{"compound": "CoRhNiAg", "space_group": "Cmm2", "system": "on the lattice of RuRhNiAg", "method": "HSE06", "N(E) within ~0.2 eV of E_F [states/eV per atom]": 0.437, "spin polarization near the Fermi level [%]": -34.01, "maximum local spin moment [μB]": 2.099}
{"compound": "anti-CdI2-type dititanium oxide", "system": "-3% uniaxial strain along [1-100]", "method": "HSE06", "N(E) within ~0.2 eV of E_F [states/eV per atom]": 0.233, "Fermi-surface average of v_F [10⁵ m/s]": 5.777}